* bare Ru(0001), surface Ru atom (bonded to H and 9 Ru, and to 2 C of the adsorbate; 0.2 Å above the adsorbate-free surface's top heavy atom) beside the adsorbed product of the step Et* → CH2=CH2* + H* (earlier: Et is adsorbed alone), coverage 0.99 per nm²: r²SCAN+rVV10 (remark: the product may have lower forms) bond length Ru-H 1.87 Å, shortest bond length Ru-Ru 2.65 Å, longest bond length Ru-Ru 2.80 Å, bond length Ru-C (to the adsorbate) 2.18 Å
* bare RuAl(110), surface Ru atom (bonded to H, 6 Al and 4 Ru, and to C of the adsorbate; 0.1 Å above the adsorbate-free surface's top heavy atom; one of 2 alike) beside reacted GaEt3 (split into C2H5Ga (on Al and Ru) and 2 × C2H5 (on Ru)), coverage 1.00 per nm²: r²SCAN+rVV10 (remark: other products may be lower) bond length Ru-H 1.90 Å, shortest bond length Ru-Al 2.53 Å, longest bond length Ru-Al 2.64 Å, shortest bond length Ru-Ru 2.87 Å, longest bond length Ru-Ru 3.10 Å, bond length Ru-C (to the adsorbate) 2.30 Å